Calculated properties

AgIrRu<sub>6</sub> (P4/mmm), V<sub>Ir</sub><sup>×</sup>, 32-atom supercell; HSEsol; density of states within about 0.4 eV of the Fermi level 1.029 states/eV per atom
AlZnMg<sub>6</sub> (P-6m2), Hg<sub>Al</sub>, 1 of 6 replaced; r²SCAN+SOC; density of states within about 0.4 eV of the Fermi level 0.332 states/eV per atom
Sr2NiZn2P3 (P63/mmc); r²SCAN; density of states within about 0.4 eV of the Fermi level 0.313 states/eV per atom; largest spin moment on one atom 0.244 μB
InLa<sub>2</sub>Ca (P4/mmm), La<sub>In</sub><sup>×</sup>, 32-atom supercell; GGA-PBEsol; density of states within about 0.4 eV of the Fermi level 1.214 states/eV per atom
Al<sub>8</sub>CuRh<sub>2</sub> (C2/m); optB88-vdW; density of states within about 0.4 eV of the Fermi level 0.297 states/eV per atom
VNbF<sub>6</sub> (Fm-3m), Hf<sub>Nb</sub>, 1 of 4 replaced; DFT-LDA (remark: not the ground state); density of states within about 0.4 eV of the Fermi level 0.600 states/eV per atom; spin polarisation near the Fermi level -17.05 %; net spin moment of the cell 8.994 μB; largest spin moment on one atom 2.301 μB
YLaSbO<sub>2</sub> (I4mm), B<sub>i</sub><sup>×</sup>, 25-atom supercell; HSE; density of states within about 0.4 eV of the Fermi level 0.024 states/eV per atom
Bi<sub>2</sub>SnSb (C2/m); DFT-LDA; density of states within about 0.4 eV of the Fermi level 0.544 states/eV per atom
Au<sub>4</sub>RuSc<sub>5</sub> (P4/mmm), Lu<sub>Sc</sub> (site 1 of 3), with 20% lutetium; PBEsol+SOC; density of states within about 0.4 eV of the Fermi level 0.649 states/eV per atom
Au<sub>2</sub>InSb (Pm); HISS; density of states within about 0.4 eV of the Fermi level 0.337 states/eV per atom
W<sub>3</sub>MoZr<sub>4</sub>Si<sub>4</sub> (C2/m); r²SCAN; density of states within about 0.4 eV of the Fermi level 0.438 states/eV per atom
Zn<sub>8</sub>Ir<sub>4</sub>Sr (C2/m), N<sub>i</sub><sup>×</sup>, 26-atom supercell; BLYP; density of states within about 0.4 eV of the Fermi level 0.388 states/eV per atom
CuS2 (Pa-3), neutral Cu-on-S antisite, 24-atom cell; r²SCAN (remark: doubtful: the average over energy may be far from the value at the Fermi level itself, and can even change the other way); density of states within about 0.4 eV of the Fermi level 0.488 states/eV per atom
ZrTi2PtSi4 (Pm), Ag substituting for Pt, 1 in 4; r²SCAN-L; density of states within about 0.4 eV of the Fermi level 0.568 states/eV per atom
Pd<sub>2</sub>B (Pnnm); GGA-PBEsol; density of states within about 0.4 eV of the Fermi level 0.261 states/eV per atom
Al<sub>4</sub>PdPt<sub>3</sub>Sr<sub>2</sub> (P-4m2), Pt<sub>Al</sub><sup>×</sup> (site 2 of 3), 30-atom supercell; vdW-DF2; density of states within about 0.4 eV of the Fermi level 0.455 states/eV per atom